DFT results

HSE06 gives SnNi₂Cu in P4/mmm, No. 123 (remark: doubtful: the cell and its end members may not have kept one structure) a ΔH_mix relative to Ni₃Sn (Pm-3m) and Cu₃Sn (Pm-3m) of -27.50 meV per atom.